formula	space group	case	theory	remark	EA [eV]	measured
alpha-NaAlO2	R-3m	(11-20) surface, 7.2 Å film	PBEsol	-	2.03	-
P-copper tungsten sulfide	-	2D sheet, 1 layer thick	HSE06	-	3.91	-
ordered W<sub>0.5</sub>Mo<sub>0.5</sub>Se<sub>2</sub>	-	2D sheet	LAK	-	3.62	-
ordered Hg<sub>0.5</sub>Zn<sub>0.5</sub>Te(11-20) surface	R3m, No. 160	t<sub>film</sub> = 8.9 Å	PBEsol	-	4.00	-
Si<sub>3</sub>As<sub>2</sub>P	-	2D sheet	r2SCAN+D3(BJ)	-	3.88	-
indium gallium aluminum telluride InGa<sub>2</sub>Al<sub>3</sub>Te<sub>6</sub>	-	2D sheet	PBE	doubtful	3.40	-
InGaSSe	R3m	sheet, 2 layers	PBE0@PBE	doubtful	4.04	-
2H β-gallium monoselenide	-	2D sheet, 4L	HSE06	-	3.67	GaSe (phase not stated): electron affinity 3.35 eV